Computed values

## OH adsorbed on α-cristobalite SiO2(101) with 2.4 OSiMe3 and 2.4 OH per nm², adsorbed without dissociation, 0.61/nm²
r²SCAN+rVV10 results
remark: not checked against measurements; one of several forms of this termination; at best metastable, as a reacted form is lower in r2SCAN+rVV10
adsorbate binding energy E_b (more negative = stronger binding): -0.68 eV